Simulation summary

RPBE//rev-vdW-DF2 gives MoO2Br2* on Si-terminated tetragonal MoSi2(112) with Br* preadsorbed at 6.5 nm⁻² (1.24 nm² of surface per periodic cell) (remark: the same calculation in rev-vdW-DF2 missed its lab check on clean surfaces; the surface itself rearranges; it may split as it lands; the layer has a lower arrangement that the search missed) an adsorbate binding energy (negative = attractive) of 0.84 eV.
r2SCAN+rVV10//rev-vdW-DF2 predicts that the reaction CH3OH* → CH3* + OH* on Rh(211) precovered with 1.7 hfac per nm² (1.78 nm² cell, hfac: hexafluoroacetylacetonate) (remark: the same calculation in rev-vdW-DF2 missed its lab check on clean surfaces' barriers; the layer has a lower arrangement that the search missed; the search may have missed a lower arrangement of the layer; any barrier to entering the layer is left out; the slab's lower magnetic state isn't used) has an apparent activation barrier, referenced to the gas-phase reactant of 0.15 eV.
RPBE//rev-vdW-DF2 predicts that MoO2(acac)2 adsorbed on Mo(321) precovered with 7.8 O per nm² (1.67 nm² cell, acac: acetylacetonate) (remark: the same calculation in rev-vdW-DF2 missed its lab check on clean surfaces) has an adsorbate binding energy (negative = attractive) of -0.83 eV.
ωB97M-V/C-PCM//B3LYP-D4 with no outer waters predicts that the aqueous equilibrium [Ba(H2O)9]²⁺ + HPO4²⁻ ⇌ [Ba(HPO4)(H2O)7] + 2 H2O (ligand, in any protonation state: phosphate) (remark: the same calculation in ωB97M-V/SMD missed its lab check) has a log K for binding at 25 °C of 13.6.
HSE06 on r2SCAN geometries gives an In atom (bonded to 5 O; 3.71 Å from the defect) at an O vacancy holding one H (charge +1; as H on metal; the missing O was bonded to 2 In and 1 Ga; nearest metals Ga at 1.9 Å, In at 2.3 Å, In at 2.3 Å, Zn at 3.0 Å and In at 3.7 Å) in amorphous mixed oxide of indium, gallium and zinc in the atomic proportions 1:2:1 (remark: such values missed their lab check, which had only other elements; a learned potential made the glass) a ¹¹⁵In quadrupole coupling C_Q (eQV_zz/h) of -188 MHz.
r2SCAN+rVV10 gives titanium-doped HfO2 in the polar Pca2_1 phase, Ti on 6.25% of cation sites (ε = -2% (biaxial), (111) film, Hf30Ti2O64 SQS supercell, uniform P reversal along the tetragonal-mediated path) (remark: not checked against measurements) an energy barrier to polarisation reversal, ΔEb of 65.5 meV per formula unit, an energy of the polarization-reversed state with respect to the starting state, for a fixed dopant arrangement of -1.6 meV per formula unit, a switched charge density along c divided by two (Ps) of 58.7 μC cm⁻² and a spontaneous polarisation normal to the film surface, Ps,⊥ of 35.0 μC cm⁻².
PBE0-D3(BJ) on r2SCAN+rVV10 geometries gives one He atom in a-In2O3 (at one cell's bottleneck, in a ring of 3 In and 3 O atoms, centred 1.82 Å from the nearest atom of the undisturbed glass, closest contact He to O 2.03 Å) (remark: not checked against measurements; a learned potential made the glass) an ETS − E_gas for permeation (TS: highest point of the easiest path through the glass, gas: free-gas reference state) of 1.79 eV and an Ea for diffusion (highest transition state on the easiest route through the glass vs. the most stable site) of 1.71 eV.
TASK predicts that O-site N with added H close to the a-SiO2/a-InGaZnO4 interface (d_int = 3.0 Å (in a-InGaZnO4, from interface #1)) (remark: one site in one model; a metastable level in HSE06; the glass itself may hold the carrier; the passivant doesn't stay bonded at the defect; includes a wider rearrangement of the stack; an unsure charge correction; the same calculation in HSE06 missed its lab check) has an E(+6/+5) − EV, with EV of amorphous InGaZnO4 of 1.82 eV.
transition-state theory with Eckart tunneling on PBE0-D3(BJ)//ωB97X-D3(BJ) predicts that the ligand-exchange pathway from SiH3N(CH3)2 + SiF4 to SiH2FN(CH3)2 + SiHF3 in the gas phase (remark: not checked against measurements) has a log₁₀[k∞(100 °C)/(cm³ molec⁻¹ s⁻¹)] of -32.4, a log₁₀[k∞(200 °C)/(cm³ molec⁻¹ s⁻¹)] of -28.6, a log₁₀[k∞(300 °C)/(cm³ molec⁻¹ s⁻¹)] of -26.2 and a log₁₀[k∞(400 °C)/(cm³ molec⁻¹ s⁻¹)] of -24.4.
rev-vdW-DF2//r2SCAN+rVV10 predicts that ZrN(100) slab, initially bare, with H surface coverage of 19.1 atoms per square nanometre (simulation cell with a 0.84 nm² cross-section parallel to the surface) (remark: a rebuilt layer, which a real surface needn't reach) has an electron work function of 3.65 eV and a Δφ vs. the unmodified surface of 0.92 eV.
r2SCAN+rVV10 gives a surface Mg atom (bonded to 5 O, and to F of the adsorbate; 1.1 Å below the adsorbate-free surface's top heavy atom; one of 3 alike) beside reacted CF2 (split into CHFO (with OH from the slab, with no bond to the surface) and F (on Mg)) on (111) facet of MgO, hydroxylated to 13.1 bridging OH per nm² (surface concentration Γ = 1.09 nm⁻²) (remark: other products may be lower) a minimum Mg–O bond length of 2.00 Å, a longest Mg-O bond distance of 2.08 Å and a bond length between surface Mg and adsorbate F of 2.04 Å.
optB88-vdW//rev-vdW-DF2 gives SiH(CH3)3* dissociation to Si(CH3)3* + H* on CH3/Ru(0001) with 5.9 CH3 species/nm² (1.02 nm² of surface per periodic cell) (remark: the same calculation in rev-vdW-DF2 missed its lab check on clean surfaces' barriers; an adsorbed state may be short-lived) an activation energy from the adsorbed reactant of 0.34 eV.